First-principles data

LuScY₂O₆ [Cm, No. 8] by r2SCAN (remark: doubtful) => mh* (harmonic average over directions) 1.410 m_0
LiO₄Cl [Cmcm, No. 63] by PBE (remark: doubtful) => mh* (harmonic average over directions) 4.109 m_0